First-principles data

r²SCAN run on Ag3Sn [I4/mmm, no. 139], neutral silver vacancy (site 1 of 2), 32-atom cell, Ag-rich finished: defect formation energy = 0.23 eV
r²SCAN run on Ra2ScPtO6 [Fm-3m, no. 225], neutral native oxygen interstitial, 40-atom cell finished: DOS within ~0.4 eV of E_F = 0.456 states/eV per atom
AM05 run on Ti6Ir7Al16 [Fm-3m] finished: DOS within ~0.4 eV of E_F = 0.559 states/eV per atom
r²SCAN run on Ti2S3 [R-3, no. 148] finished: cell parameter a = 5.948 Å, unit-cell parameter c = 17.32 Å
TASK run on FeSeS [P2_1/c, no. 14] finished: calculated band gap E_g = 1.07 eV
r²SCAN run on delafossite LaCuO2, substitutional titanium on the copper site, 1 in 8 finished: net spin magnetisation per cell = 3 Bohr magnetons
PBEsol run on Y3PtPd2Sn3 [P31m, no. 157], neutral palladium-on-yttrium antisite, 27-atom cell finished: DOS within ~0.4 eV of E_F = 0.491 states/eV per atom
BEEF-vdW run on RbAlPH [P6_3mc, no. 186], substitutional silicon on the phosphorus site, 1 in 18 finished: net spin magnetisation per cell = 1.003 Bohr magnetons, maximum spin magnetic moment on a single atom = 0.221 Bohr magnetons
MACE-MPA-0 (machine-learned potential) run on ZnAlAsSe [R3m, no. 160] finished: volume = 23.5 A^3/atom
r²SCAN run on AgCu2AlS4 [I-42m], Cd substituting for Al, 1 in 4 finished: cell parameter a = 5.422 Å, unit-cell parameter c = 10.59 Å, avg. dopant–NN distance (4 neighbors) = 2.502 Å, relative change in mean atomic volume = 1.558 %
HSE06 run on MgCd3S3Se [P3m1, no. 156], (11-20) facet, 6.2 Å film finished: avg. NN distance r_NN = 2.474 Å, geometric slab thickness excluding atomic radii = 4.705 Å, shortest interatomic distance = 2.376 Å
LDA run on Hf4Se7Te [P3m1, no. 156] (remark: doubtful: it includes the strain energy of another functional's geometry) finished: enthalpy of formation = -1.25 eV atom⁻¹
PBEsol run on Ti2NbSb, (110)-cut slab, about 10 Å thick (on the ordered crystal's own axes), with As for the outermost Sb finished: avg. NN distance r_NN = 2.727 Å, out-of-plane distance between the outermost atoms = 7.521 Å, distance from a substituted site to the nearest host atom in the film = 2.882 Å
r²SCAN run on BaMnFeAs2 [I-4m2], neutral As vacancy, 25-atom cell finished: maximum spin magnetic moment on a single atom = 4.134 Bohr magnetons
PBEsol run on Zr2Ge, (100)-cut slab, about 10 Å thick, with Hf for the outermost Zr finished: work function φ = 3.82 eV
TASK run on AgCuS [Pnma, no. 62], (1 0 0) facet, 15.9 Å film finished: electron affinity = 2.10 eV
r²SCAN run on La4AsTe7 [P-4m2, no. 115], neutral native tellurium interstitial, 24-atom cell finished: largest host-atom relaxation distance = 0.596 Å
PBEsol run on Hf3ZrIn3 [P6_3/m, no. 176] finished: enthalpy of formation = -0.19 eV atom⁻¹
PBEsol run on Sc3In3Ga2N8 [C2/m, no. 12], neutral indium vacancy (site 2 of 2), 48-atom cell (remark: doubtful: the moment doesn't fit the electron count, so bands are partly filled on this k-mesh) finished: net spin magnetisation per cell = 1.112 Bohr magnetons, maximum spin magnetic moment on a single atom = 0.116 Bohr magnetons
MACE-MPA-0+D3(BJ) (machine-learned potential) run on In2Ga2Se3Te [Pm, no. 6] finished: enthalpy of formation = -0.47 eV atom⁻¹
r²SCAN run on HfCo4As2 [P4_2/mnm, no. 136], substitutional silicon on the arsenic site, 1 in 8 finished: substitutional energy = -0.53 eV
r2SCAN+D3(BJ) run on hexagonal GaTe [P63/mmc], Co substituting for Ga, 1 in 16 finished: net spin magnetisation per cell = 2.002 Bohr magnetons, maximum spin magnetic moment on a single atom = 1.983 Bohr magnetons
PBEsol+DMFT run on NdRu2P2 [I4/mmm], (100) surface, 4.0 Å film (remark: not the ground state) finished: largest long-lived d-shell local moment in the paramagnetic state = 0.141 Bohr magnetons, maximum instantaneous local moment of a d shell = 1.460 Bohr magnetons, mass enhancement factor = 1.145
BEEF-vdW run on LaRhP [I4_1md, no. 109], substitutional barium on the lanthanum site, 1 in 10 finished: DOS within ~0.4 eV of E_F = 0.593 states/eV per atom
r²SCAN run on In2GaN3 [R3, no. 146], neutral gallium vacancy (site 2 of 2), 24-atom cell finished: average outward movement of the atoms coordinating the defect site = 0.535 Å, largest host-atom relaxation distance = 0.910 Å
r²SCAN run on Pd2P [Cmc2_1, no. 36], (0 1 0) facet, 8.3 Å film (remark: doubtful: it includes the strain energy of another functional's geometry) finished: surface energy per unit area = 1.05 J m⁻²
HISS run on YSc3Ge8 [C222, no. 21] finished: DOS within ~0.4 eV of E_F = 0.315 states/eV per atom
r2SCAN+SOC run on Ba3SiO5 [I4/mcm, no. 140], substitutional selenium on the oxygen site (next to 1 Si), 1 in 20 finished: calculated largest E_g near the Fermi energy = 3.972 eV, calculated HOMO-LUMO gap = 3.972 eV
r²SCAN run on Sc6MnGa5 [Immm], (001) surface, 13.9 Å film finished: work function φ = 3.97 eV
PBEsol run on MgHgPbSiP4 [I-4, no. 82] finished: volume = 23.4 A^3/atom
r2SCAN+SOC run on AuZn5 [P-62m, no. 189], (10-10) facet, 12.4 Å film (remark: doubtful: it includes the strain energy of another functional's geometry) finished: surface energy per unit area = 1.00 J m⁻²
rVV10 run on SiS2 [P2_1/c, no. 14] finished: enthalpy of formation = -0.75 eV atom⁻¹ [experimental value: SiS2 (Ibam): formation enthalpy -250.6 kJ/mol (298 K)]